formula; space group; system; theory; result
monoclinic As1 Ga5 N2 P2; C2; C2 atomic arrangement; r²SCAN; "theoretical density 5.121 g cm⁻³; mean NN distance 2.185 angstrom; lattice parameter a 5.165 angstrom; b 24.96 angstrom; c-axis length 5.167 angstrom; cell angle beta (conventional cell) 90.00 deg"
monoclinic S7 Si2 Y2; C2/m; -; r²SCAN; effective mass of electrons 0.44 m_0